NbPtGe (Pnma), (001) surface, 11.2 Å film by DFT (PBEsol) → surface energy 2.0 J/m²
HfSiC2 (P63mc), B substituting for Si (site 2 of 2), 1 in 12 by DFT (r2SCAN) → substitution energy 3.6 eV
Nb4NiP (P4/mcc), neutral O interstitial, 24-atom cell by DFT (LDA) → density of states within about 0.4 eV of the Fermi level 0.790 states/eV per atom
At₃La (Cmcm), two-dimensional (2D) nanosheet, 2 layers by r2SCAN+D4 → electron affinity 3.6 eV
ordered Sr₀.₅Ca₀.₅Ga₂ (F4̄3m) by PET-OMAD-S (machine-learned potential) → bulk modulus 50 GPa
indium gallium aluminum antimonide In₃Ga₂AlSb₆ (Pm), Si replacing Sb (next to 1 Ga and 3 In), 1 in 12 by DFT (LDA) (remark: doubtful: it includes the strain energy of another functional's geometry) → substitution energy 0.9 eV
ordered TiTa₀.₅Nb₁.₅ (P1̄), (100) facet, 10.4 Å film by PET-OMat-S (machine-learned potential) → surface energy 2.1 J/m²
K2SrZn2S4 (C2/m), neutral K vacancy, 27-atom cell, from the pure elements by DFT (PBEsol) → formation energy 3.2 eV
MgRh2Si (Fm-3m), neutral Mg vacancy, 32-atom cell by DFT (PBEsol) → density of states within about 0.4 eV of the Fermi level 0.250 states/eV per atom
NbV5 (P-3m1), (10-10) surface, 14.8 Å film by AM05 (remark: doubtful: it includes the strain energy of another functional's geometry) → surface energy 3.0 J/m²
La₅In₃ intermetallic (I4/mcm), (101) facet, 5.5 Å film by DFT (r2SCAN) → surface energy 0.8 J/m²
molybdenum rhenium sulfide MoReS₄, two-dimensional (2D) nanosheet by DFT (r2SCAN) → electron affinity 4.4 eV
Pd₂Ni intermetallic (C2/m) by DFT (PBEsol) → shortest distance between two atoms 2.444 Å
ordered YTe₀.₅Se₀.₅ (P4mm), neutral Y-site vacancy (next to 4 Se and 2 Te), 32-atom cell by r2SCAN+SOC → density of states within about 0.4 eV of the Fermi level 0.475 states/eV per atom
As₂Se₃ (C2/m), W replacing As (3-fold site), 1 in 12 by DFT (LDA) (remark: doubtful: the moment doesn't fit the electron count, so bands are partly filled on this k-mesh) → net spin moment of the cell 2.326 μB, largest spin moment on one atom 1.147 μB
NiAuSn₂ intermetallic (Pmmn) by PBEsol+DMFT → largest lasting moment of a d shell in the paramagnet 0.052 μB, largest instantaneous moment of a d shell 0.950 μB, mass enhancement of the quasiparticles 1.105